Calculated properties

Meep, on r2SCAN with the gap of HSE06 predicts that GaBiTeO6 in P-31c has a flat-lens zone efficiency at λ = 633 nm of 34.3 %.

DFT-r2SCAN gives AlGaSb2 in P-4m2 an E_f of -0.25 eV per atom.